Calculated properties

Calculations on NaLiMnI<sub>4</sub> (I-4) with HSE06 yield an electron effective mass of 0.35 m0.
Calculations on Ba<sub>3</sub>SiS<sub>4</sub>O (R3m) with r²SCAN yield an electron effective mass of 0.73 m0.
Calculations on LiSn<sub>2</sub>Cl<sub>5</sub> (P1) with r²SCAN yield an electron effective mass of 0.65 m0.
Calculations on Rb2InBiBr4Cl2 (P1) with PBEsol yield an electron effective mass of 0.28 m0.
With mBEEF, we obtain for RbMg<sub>3</sub>CdP<sub>3</sub> (Pmm2) an electron effective mass of 0.42 m0.
Calculations on RbMnCl<sub>3</sub> (P4/mbm) with r²SCAN (remark: not the ground state; doubtful) yield an electron effective mass of 1.23 m0.
Calculations on a sheet of HfS<sub>2</sub> (R-3m) (number of layers: 4) with LDA yield an electron effective mass of 0.42 m0.
Calculations on a sheet of Ge<sub>2</sub>SnF<sub>8</sub> (C2/m) (number of layers: 2) with r2SCAN+rVV10 yield an electron effective mass of 1.00 m0.